Calculated properties

[r²SCAN+U+rVV10] MoO(PO4) [No. 85], single O ↔ P site swap, charge: 0 (remark: ends as another defect, in which an exchanged atom lies far from the site that it was given): total energy change on exchanging the positions of two nearby atoms = 11.37 eV
[r²SCAN+U+rVV10] CoCrCl6 [No. 5]: energy above the ground-state hull = 46 meV per atom, density ρ = 3.15 g/cc
[RPA+ on r²SCAN's orbitals] HfO2, Cr(i) diffusion, polar orthorhombic, q=+3, unpaired electrons: 3 (remark: this method missed its lab check): E_mig for diffusion along [0 0 1] = 3.31 eV
[r²SCAN with HSE06 band edges] ordered Hf0.5Zr0.5O2 [No. 4], O vacancy defect (v(O)), site 2a at 0.43 0.14 0.37 (remark: further charges may be stable): number of unpaired electrons in the +2 charge state = 0.00, number of unpaired electrons in the +1 charge state = 1, number of unpaired electrons in the 0 charge state = 0.00, number of unpaired electrons in the -1 charge state = 1, number of unpaired electrons in the -2 charge state = 0.00
[r²SCAN+rVV10 with HSE06 band edges] CsSCN [No. 62], F substituting for S (F(S)): acceptor ionization energy (−/0) = 2.07 eV, charge-state transition level (−/0) under the CBM = 3.38 eV
[r²SCAN with HSE06 band edges] hexagonal RbMgF3 [No. 194], Rb vacancy defect (v(Rb)), site 4f at 1/3 2/3 0.1, in the growth that favours it most (remark: further charges may be stable): E_form at the VBM (q = 0) = 0.94 eV, E_form at the VBM (q = -1) = 3.56 eV
[r2SCAN] YV2Al20 [Fd-3m], neutral V vacancy, V-rich: E_f = 1.96 eV
[HSE06] BaCa2(CO3)2F2 [Cmcm], (100) surface, ending in CaO over 2 O, from the bulk band edges: E_vac − E_CBM = -0.37 eV
[PBE0] alpha-quartz SiO2 [No. 154], Ga-C pair (Ga(Si)–C(O)) (remark: C_O–Ga_Si(+3) can rearrange into a lower defect; C_O–Ga_Si(+3) may not be converged; C_O–Ga_Si(+1) has rearranged away from the named sites; C_O–Ga_Si can rearrange into a lower defect; the host may rearrange around C_O–Ga_Si(+3)): charge-state transition level (+/3+) referenced to the VBM = 2.05 eV
[r²SCAN+rVV10] Ba2AlS4 [No. 2]: mean atomic volume = 26.9 Å3/atom
[r²SCAN+rVV10] 1T-NbS2 [No. 164]: mean atomic volume = 19.4 Å3/atom
[r²SCAN+U] SrZnNiF6(10-10) slab [No. 163], outermost layer Zn (out of ZnNi), subsurface a half layer of F, a half layer of F, Ni (out of ZnNi) and Sr2F4: surface energy per unit area = 0.75 J/m2